Computed values

r2SCAN+rVV10//rev-vdW-DF2 run on H-transfer step from adsorbed Rh(CH2CHCH2) to the Rh(211) surface, Rh(CH2CHCH2)* → Rh(CH2CHCH)* + H* (remark: the same calculation in rev-vdW-DF2 missed its lab check; the slab's lower magnetic state isn't used) finished: E_TS − E_IS, with the adsorbed reactant as initial state = 0.47 eV
RPBE//rev-vdW-DF2 run on the reaction MoOCl2* → MoCl2* + O* on Si-terminated Mo3Si(110) finished: E_TS − E_IS, with the adsorbed reactant as initial state = 0.38 eV
optB88-vdW//rev-vdW-DF2 run on the reaction AlH2(dmap)* → AlH2* + dmap* on Cu(111), dmap: 1-dimethylamino-2-propoxide (remark: the same calculation in rev-vdW-DF2 missed its lab check; only an estimate, as no saddle converged; further bonds break past the saddle) finished: E_TS − E_IS, with the adsorbed reactant as initial state = 2.01 eV, apparent activation barrier, referenced to the gas-phase reactant = 0.39 eV
optB88-vdW//rev-vdW-DF2 run on the reaction Al(N(CH3)2)(dmap)* → Al(N(CH3)2)* + dmap* on Al/Ni-terminated NiAl(110), dmap: 1-dimethylamino-2-propoxide (remark: the same calculation in rev-vdW-DF2 missed its lab check; a much lower path may exist; DFT didn't follow the whole path) finished: E_TS − E_IS, with the adsorbed reactant as initial state = 1.78 eV
optB88-vdW//rev-vdW-DF2 run on conversion of the ring substituent C(C)(CH3) to C(C)(CH2) in adsorbed cyclo[C(C(C)(CH3))CCHC(CH3)(O)CHCH], with release of H* onto Ru(10-11) (remark: the same calculation in rev-vdW-DF2 missed its lab check) finished: E_TS − E_IS, with the adsorbed reactant as initial state = 0.72 eV
optB88-vdW//rev-vdW-DF2 run on NiSi(010) surface step H2O(ad) → OH(ad) + H(ad) (Ni/Si-terminated, cell edges b < a < c) (remark: the same calculation in rev-vdW-DF2 missed its lab check) finished: E_TS − E_IS, with the adsorbed reactant as initial state = 0.15 eV, apparent activation barrier, referenced to the gas-phase reactant = -0.41 eV
RPBE//rev-vdW-DF2 run on Al(CH3)3Cl* → Al(CH3)3* + Cl* on Al/Co-terminated CoAl(110) (remark: the barrier may be too low, as DFT didn't follow the whole path) finished: E_TS − E_IS, with the adsorbed reactant as initial state = 0.14 eV
RPBE//rev-vdW-DF2 run on H-transfer step from adsorbed CH3CH(CH3)NC(CH3)O to the Co(0001) surface, CH3CH(CH3)NC(CH3)O* → CH3CH(CH2)NC(CH3)O* + H* finished: E_TS − E_IS, with the adsorbed reactant as initial state = 0.95 eV
r2SCAN+rVV10//rev-vdW-DF2 run on CHCCHCCH(ads) → CHCCH(ads) + CHC(ads) on Mo(110) (remark: the same calculation in rev-vdW-DF2 missed its lab check; the barrier may be too low, as DFT didn't follow the whole path) finished: E_TS − E_IS, with the adsorbed reactant as initial state = 1.03 eV
optB88-vdW//rev-vdW-DF2 run on reaction AlH(CH3)2* → AlH(CH3)* + CH3* on Al-terminated θ-CuAl2(001) precovered with 15.7 Al per nm², surface cell area 1.46 nm² (remark: the same calculation in rev-vdW-DF2 missed its lab check on clean surfaces' barriers) finished: E_TS − E_IS, with the adsorbed reactant as initial state = 0.44 eV, reverse activation energy relative to the separately adsorbed products = 0.53 eV, apparent activation barrier, referenced to the gas-phase reactant = -0.98 eV, ΔE_TS relative to the clean surface (gas-phase reference for both) = 0.37 eV
r2SCAN+rVV10//rev-vdW-DF2 run on reaction Al(CH3CH(CH2)CH3)(CH3)* → Al(CH3CH(CH2)CH3)* + CH3* on Al-terminated γ-TiAl(110) (remark: the same calculation in rev-vdW-DF2 missed its lab check; the slab's lower magnetic state isn't used) finished: E_TS − E_IS, with the adsorbed reactant as initial state = 0.06 eV
optB88-vdW//rev-vdW-DF2 run on the reaction CH3CH2CH2CH* → CH3CH2CH2C* + H* on N/Ti-terminated TiN(100) (remark: the same calculation in rev-vdW-DF2 missed its lab check) finished: E_TS − E_IS, with the adsorbed reactant as initial state = 1.19 eV
rev-vdW-DF2 run on splitting of surface-bound CH2C(C)CH into surface-bound CH2CC and CH on the nitrogen-terminated (10-11) face of the epsilon phase of TaN (remark: this method missed its lab check) finished: E_TS − E_IS, with the adsorbed reactant as initial state = 1.50 eV
optB88-vdW//rev-vdW-DF2 run on C2H6* → 2 CH3* on Si-terminated NbSi2(10-12) (remark: the same calculation in rev-vdW-DF2 missed its lab check) finished: E_TS − E_IS, with the adsorbed reactant as initial state = 2.37 eV, apparent activation barrier, referenced to the gas-phase reactant = 2.08 eV
rev-vdW-DF2 run on CHCCH* → CHCC* + H* on Co/Si-terminated CoSi2(110) (remark: this method missed its lab check) finished: E_TS − E_IS, with the adsorbed reactant as initial state = 0.76 eV
r2SCAN+rVV10//rev-vdW-DF2 run on the reaction SiCl3* → SiCl2* + Cl* on Si-terminated IrSi(011) (axes b < a < c) (remark: the same calculation in rev-vdW-DF2 missed its lab check) finished: E_TS − E_IS, with the adsorbed reactant as initial state = 0.03 eV
RPBE//rev-vdW-DF2 run on CH3CCHCCH3* → CH3CCHCCH2* + H* on Al/Sc-terminated Al3Sc(111) finished: E_TS − E_IS, with the adsorbed reactant as initial state = 1.03 eV
r2SCAN+rVV10//rev-vdW-DF2 run on *CH2CC → *CHCC + *H on Al3Ta(110) (Al-terminated) (remark: the same calculation in rev-vdW-DF2 missed its lab check) finished: E_TS − E_IS, with the adsorbed reactant as initial state = 1.23 eV
RPBE//rev-vdW-DF2 run on splitting of surface-bound Si2H6 into adsorbed SiH3SiH2 and one hydrogen adatom on the silicon-terminated (111) face of C54-structure TiSi2 precovered with 8.8 extra silicon atoms per square nanometer, surface cell area 1.36 nm² (remark: the reactant is unbound in this method, so this means little) finished: E_TS − E_IS, with the adsorbed reactant as initial state = 0.95 eV
optB88-vdW//rev-vdW-DF2 run on reaction Rh(Cp)* → Rh(cyclo[CCHCHCHCH])* + H* on Si-terminated MnP-type RhSi(011) (axes b < a < c) (remark: the same calculation in rev-vdW-DF2 missed its lab check; the barrier may be too low, as DFT didn't follow the whole path) finished: E_TS − E_IS, with the adsorbed reactant as initial state = 1.70 eV
RPBE//rev-vdW-DF2 run on the reaction SiHCl* → SiCl* + H* on Ni(111) (remark: the saddle is mainly another motion than the bond's breaking; the top lies below the separated reactants or products) finished: E_TS − E_IS, with the adsorbed reactant as initial state = -0.06 eV
optB88-vdW//rev-vdW-DF2 run on W(CH3)6(ads) → W(CH3)5(ads) + CH3(ads) on W(110) (remark: the same calculation in rev-vdW-DF2 missed its lab check) finished: E_TS − E_IS, with the adsorbed reactant as initial state = 0.09 eV, apparent activation barrier, referenced to the gas-phase reactant = -0.79 eV
r2SCAN+rVV10//rev-vdW-DF2 run on the reaction Mo(NH2)(CO)3* → Mo(NH2)(CO)2* + CO* on Mo/N-terminated β-Mo2N(001) (remark: the same calculation in rev-vdW-DF2 missed its lab check) finished: E_TS − E_IS, with the adsorbed reactant as initial state = 0.21 eV
r2SCAN+rVV10//rev-vdW-DF2 run on P2(ads) → 2 P(ads) on Ir(211) (remark: the same calculation in rev-vdW-DF2 missed its lab check; a pose with a barely broken bond is lower) finished: E_TS − E_IS, with the adsorbed reactant as initial state = 0.06 eV
rev-vdW-DF2 run on the reaction Pt(CH3)(Cp)* → Pt(CH3)* + (Cp)* on Si-terminated PtSi(011) (axes b < a < c) (remark: this method missed its lab check; the surface itself rearranges) finished: E_TS − E_IS, with the adsorbed reactant as initial state = 0.46 eV
RPBE//rev-vdW-DF2 run on the reaction W((CH3)3CN)2(N(CH3)2)* → W((CH3)3CN)2* + N(CH3)2* on Si-terminated tetragonal WSi2(112) (remark: the barrier may be too low, as DFT didn't follow the whole path) finished: E_TS − E_IS, with the adsorbed reactant as initial state = 0.16 eV
rev-vdW-DF2 run on ligand-loss step Al(N(CH3)2)3I(ad) → Al(N(CH3)2)2I(ad) + N(CH3)2(ad) on the Al-terminated Al3Ti(110) slab (remark: this method missed its lab check) finished: E_TS − E_IS, with the adsorbed reactant as initial state = 0.42 eV
rev-vdW-DF2 run on COOH* → CO* + OH* on Si-terminated Mo5Si3(110) (remark: this method missed its lab check) finished: E_TS − E_IS, with the adsorbed reactant as initial state = 0.43 eV
RPBE//rev-vdW-DF2 run on *SiCl2F → *SiClF + *Cl on NiSi2(111) (Si-terminated) finished: E_TS − E_IS, with the adsorbed reactant as initial state = 0.98 eV
RPBE//rev-vdW-DF2 run on SiHOCH3* → CH3O* + SiH* on Si-terminated TaSi2(10-12) (remark: the surface itself rearranges) finished: E_TS − E_IS, with the adsorbed reactant as initial state = 0.24 eV